{"compound": "bare a-InGaZnO₄ surface", "system": "In atom (bonded to 3 Cl, and to 2 O of the surface) of intact adsorbed InCl3, θ = 0.86 nm⁻²", "method": "PBEsol ΔSCF on r²SCAN+rVV10 geometries", "remark": "not checked against measurements; one small patch, and a learned potential made the glass", "In 3d5/2 BE shift from In with 3 bonded Cl neighbors in InCl₃ vapor [eV]": -2.16}